Computed values

Crystal  Symmetry  Case  Functional  Result
TaCu2Zn3  P4/mmm  -  WC  density of states within about 0.2 eV of the Fermi level 0.374 states/eV per atom
In2Sc2Zr  I4/mmm  -  TM  density of states within about 0.2 eV of the Fermi level 1.057 states/eV per atom
HfPdCoSi2  I-4m2  -  LAK  density of states within about 0.2 eV of the Fermi level 0.571 states/eV per atom
MgVGe  P4/nmm  external pressure of 6 GPa  HSEsol  density of states within about 0.2 eV of the Fermi level 0.406 states/eV per atom
Zr3Pt2NiGa3  P-62m  -  rev-vdW-DF2  density of states within about 0.2 eV of the Fermi level 0.282 states/eV per atom
Rh2PdZn3  P4/mmm  biaxially strained by -0.5% in the (100) plane  LDA  density of states within about 0.2 eV of the Fermi level 0.421 states/eV per atom
Zn2InSb2  P-3m1  -  PBEsol  density of states within about 0.2 eV of the Fermi level 0.309 states/eV per atom; elastic constant C11 74.35 GPa; elastic constant C12 45.38 GPa; elastic constant C13 32.72 GPa; elastic constant C33 70.48 GPa; elastic constant C44 -0.18 GPa
Ga2Al2N3P  P3m1  +1.6% [1-100] uniaxial strain  HSE06  density of states within about 0.2 eV of the Fermi level 0.027 states/eV per atom
HfCuAg  I4mm  -  vdW-DF-C09  density of states within about 0.2 eV of the Fermi level 0.581 states/eV per atom; mean Fermi velocity 2.808 10⁵ m/s
Hf4C3O  Cmmm  -  r2SCAN+rVV10  density of states within about 0.2 eV of the Fermi level 0.205 states/eV per atom
Pt7Ni  Fm-3m  -  N12  density of states within about 0.2 eV of the Fermi level 1.729 states/eV per atom; spin polarisation near the Fermi level -24.42 %; largest spin moment on one atom 0.804 μB
Ta3Cr  P4/mmm  -  WC  density of states within about 0.2 eV of the Fermi level 1.225 states/eV per atom; mean Fermi velocity 4.430 10⁵ m/s
B2 AuMg  Pm-3m  +0.75% biaxial strain in the (001) plane  SOGGA  density of states within about 0.2 eV of the Fermi level 0.280 states/eV per atom; mean Fermi velocity 13.39 10⁵ m/s; energy relative to the unstrained cell 0.174 meV/atom; mean in-plane stress, positive in tension 0.292 GPa
TiNbCSi  Pmm2  -  r2SCAN+SOC  density of states within about 0.2 eV of the Fermi level 0.557 states/eV per atom
VAl2  Cmmm  -  HSE06  density of states within about 0.2 eV of the Fermi level 0.385 states/eV per atom; shear modulus (Hill average) 85.44 GPa; Young's modulus (Hill average) 211.4 GPa; Poisson's ratio (Hill average) 0.237; longitudinal speed of sound in a polycrystal 7.823 km/s; transverse speed of sound in a polycrystal 4.591 km/s
ZnNi2AuN  P4/mmm  lattice fixed to that of MgNi2AuN  HSE06  density of states within about 0.2 eV of the Fermi level 0.225 states/eV per atom; spin polarisation near the Fermi level -33.13 %; largest spin moment on one atom 0.473 μB
Y2ZnIn  Fm-3m  biaxially strained by +0.5% in the (110) plane  vdW-DF-cx  density of states within about 0.2 eV of the Fermi level 0.748 states/eV per atom; mean Fermi velocity 3.164 10⁵ m/s
MoCr7  I4/mmm  biaxially strained by -1% in the (001) plane  SCAN  density of states within about 0.2 eV of the Fermi level 0.610 states/eV per atom
MgPtPd2  P4/mmm  -  optPBE-vdW  density of states within about 0.2 eV of the Fermi level 1.014 states/eV per atom; mean Fermi velocity 3.611 10⁵ m/s; shear modulus (Hill average) 48.51 GPa; Young's modulus (Hill average) 130.8 GPa; elastic constant C11 180.9 GPa; elastic constant C12 119.2 GPa
Pt4GaGe  P4/mmm  -  WC  density of states within about 0.2 eV of the Fermi level 0.169 states/eV per atom
Y3As2Bi  P-3m1  biaxially strained by +1.6% in the (0001) plane  HSE06  density of states within about 0.2 eV of the Fermi level 0.116 states/eV per atom; energy relative to the unstrained cell 4.854 meV/atom; mean in-plane stress, positive in tension 1.836 GPa
BaLuCu2Ge2  P-3m1  -  MS2  density of states within about 0.2 eV of the Fermi level 0.425 states/eV per atom
ScNi5  F-43m  biaxially strained by -0.8% in the (111) plane  LDA  density of states within about 0.2 eV of the Fermi level 1.326 states/eV per atom; energy relative to the unstrained cell 1.730 meV/atom; mean in-plane stress, positive in tension -3.041 GPa
ordered Sn0.125Si0.375Ge0.5  P3m1  external pressure of 0.5 GPa  PBEsol  density of states within about 0.2 eV of the Fermi level 0.115 states/eV per atom